Calculated properties

hexagonal titanium aluminum nitride (Ti₂AlN) [P6₃/mmc, hexagonal], (101̄1) facet / DFT (r2SCAN) / surface energy: 2.09 J/m²
trigonal BaSrSiO₄ [P3, trigonal] / DFT (r2SCAN) / net moment: 0.00 μB per atom
Nb2MoB2 [P4/mbm], interstitial O / DFT (r2SCAN) / binding energy of one added O atom: 0.77 eV / volume that one added O atom takes up: 7.0 Å³ / change of the cell's net moment with one O atom added: 0.00 μB
Ca27PdC27Se8 [P-6m2] / B3LYP / calculated band gap with spin-orbit coupling: 2.21 eV / density: 2.90 g/cm³ / energy above competing phases: 86 meV/atom
tetragonal cesium thallium telluride (CsTlTe₂) [I4/mcm, tetragonal] / r2SCAN+rVV10 / density: 6.24 g/cm³ / energy above competing phases: 11 meV/atom / cohesive energy: 2.73 eV/atom
monoclinic Ho-Ni-Pt-Pb compound HoNi₆Pt₂₄Pb [Pm, monoclinic] / DFT (r2SCAN) (remark: 4f moments left out) / net moment: 0.33 μB per atom
monoclinic Y₂MgGeO₆ [P2₁/c, monoclinic], (112) facet / DFT (r2SCAN) / ionization potential: 6.66 eV
CoMn2O6 [P-31m] / r2SCAN+U+rVV10 / energy of formation: -1.44 eV per atom
CaAl2Si2 [P-3m1] / DFT (r2SCAN) / bulk modulus: 67 GPa
trigonal silver scandium hafnium sulfide (AgScHf₂S₆) [P3̄1m, trigonal], element: S / r2SCAN+rVV10 / energy of a vacancy of S in a face: 3.09 eV
monoclinic Si₉O₄N₇ [P2₁, monoclinic] / DFT (r2SCAN) / density: 2.74 g/cm³ / energy above competing phases: 32 meV/atom / cohesive energy: 6.01 eV/atom
Nb4PtZn2 [Cmmm], neutral Zn vacancy / DFT (r2SCAN) / change of the net moment by a vacancy: 0.00 μB
trigonal KZnBe₃AsTe₃ [P3m1, trigonal], (112̄2) facet / DFT (r2SCAN) / surface energy: 0.40 J/m²
tetragonal CuPuOS [P4/nmm, tetragonal] / hybrid DFT (HSE06) / calculated band gap: 1.45 eV
monoclinic Ag₂In₂Te₃S [C2, monoclinic] / r2SCAN+rVV10 / volume: 30.8 Å³ per atom
luzonite-type In₃GaAs₄ [P4̄3m, cubic], (210) facet / r2SCAN+rVV10 / surface energy: 0.87 J/m²